{"compound": "orthorhombic NaSrAuHgAs₂", "space_group": "Pmma", "system": "start: HSE06", "method": "G₀W₀@HSE06 with spin-orbit coupling", "margin of the class by G0W0 [eV]": 0.52, "inversion energy by G0W0 (negative if inverted) [eV]": -0.52, "lasting inversion energy by G0W0 [eV]": -0.52}
{"compound": "monoclinic NaCaAuHgAs₂", "space_group": "P2₁/m", "system": "start: HSE06", "method": "G₀W₀@HSE06 with spin-orbit coupling", "margin of the class by G0W0 [eV]": 0.26}
{"compound": "MgCdSb2", "space_group": "P42/mmc", "system": "start: HSE06", "method": "G₀W₀@HSE06 with spin-orbit coupling", "margin of the class by G0W0 [eV]": 0.48, "inversion energy by G0W0 (negative if inverted) [eV]": -0.77, "lasting inversion energy by G0W0 [eV]": -0.48}
{"compound": "orthorhombic IrCdIn", "space_group": "Pmmm", "system": "start: HSE06", "method": "G₀W₀@HSE06 with spin-orbit coupling", "margin of the class by G0W0 [eV]": 0.49, "inversion energy by G0W0 (negative if inverted) [eV]": -4.40, "lasting inversion energy by G0W0 [eV]": -0.49}
{"compound": "monoclinic IrZnGa", "space_group": "C2/c", "system": "start: HSE06", "method": "G₀W₀@HSE06 with spin-orbit coupling", "margin of the class by G0W0 [eV]": 1.31, "inversion energy by G0W0 (negative if inverted) [eV]": 1.31, "lasting inversion energy by G0W0 [eV]": 1.31}
{"compound": "tetragonal CdIn₂SnBi₄", "space_group": "I-42m", "system": "start: HSE06", "method": "G₀W₀@HSE06 with spin-orbit coupling", "margin of the class by G0W0 [eV]": 0.04}
{"compound": "orthorhombic GaGe₃Sb", "space_group": "Imma", "system": "start: r²SCAN", "method": "G0W0's levels and their symmetry (from r²SCAN, with HSE06's spin-orbit coupling)", "margin of the class by G0W0 [eV]": 0.39, "inversion energy by G0W0 (negative if inverted) [eV]": -0.39}
{"compound": "rhombohedral InSn₃Sb", "space_group": "R-3m", "system": "start: HSE06", "method": "G₀W₀@HSE06 with spin-orbit coupling", "margin of the class by G0W0 [eV]": 0.13, "inversion energy by G0W0 (negative if inverted) [eV]": -0.37, "lasting inversion energy by G0W0 [eV]": 0.00}
{"compound": "cubic MgAgGa₃Bi₄", "space_group": "P-43m", "system": "start: HSE06", "method": "G₀W₀@HSE06 with spin-orbit coupling", "margin of the class by G0W0 [eV]": 1.70, "inversion energy by G0W0 (negative if inverted) [eV]": -1.70, "lasting inversion energy by G0W0 [eV]": -1.70}
{"compound": "trigonal InSbTe", "space_group": "P-3m1", "system": "start: HSE06", "method": "G₀W₀@HSE06 with spin-orbit coupling", "margin of the class by G0W0 [eV]": 0.40, "inversion energy by G0W0 (negative if inverted) [eV]": 0.40}
{"compound": "BaIn2BiSb", "space_group": "R-3m", "system": "start: HSE06", "method": "G₀W₀@HSE06 with spin-orbit coupling", "margin of the class by G0W0 [eV]": 0.67, "inversion energy by G0W0 (negative if inverted) [eV]": -0.90, "lasting inversion energy by G0W0 [eV]": -0.67}
{"compound": "rhombohedral GeTe", "space_group": "R-3m", "system": "start: HSE06", "method": "G₀W₀@HSE06 with spin-orbit coupling", "margin of the class by G0W0 [eV]": 0.24, "inversion energy by G0W0 (negative if inverted) [eV]": 0.24, "lasting inversion energy by G0W0 [eV]": 0.24}